Calculations on rhombohedral C12H36GaI3O6S6 in R-3 with r2SCAN+rVV10 yield an I 5p electron count per atom (filled states) of 5.7 and a DOS-weighted average of E − E_VBM over occupied I 5p states of -0.24 eV.
With r2SCAN+rVV10, we obtain for trigonal YCdInCl6 in P-31c a m* of holes parallel to the (001) plane of 1.8 m₀ and an effective hole mass along the crystallographic c axis of 0.86 m₀.
With DFT-r2SCAN, we obtain for Sr3Ir7Zn2 in R-3m an Ir 5d electron count per atom (filled states) of 8.2, an EF-referenced center of mass of the occupied Ir 5d partial DOS of -2.49 eV, a Zn 3d electron count per atom (filled states) of 10 and an EF-referenced center of mass of the occupied Zn 3d partial DOS of -7.18 eV.
Calculations on monoclinic Rb2ThBr4Cl2 in C2/m with r2SCAN with spin–orbit coupling yield a hole-band spin splitting of 0.00 meV, a valence-band spin-splitting coefficient α of 0.00 eV Å, a conduction-electron spin splitting of 0.00 meV and a conduction-band spin-splitting coefficient α of 0.00 eV Å.